Zn6Sc5Y (Immm); DFT (r2SCAN); cell volume per atom 19.2 A^3/atom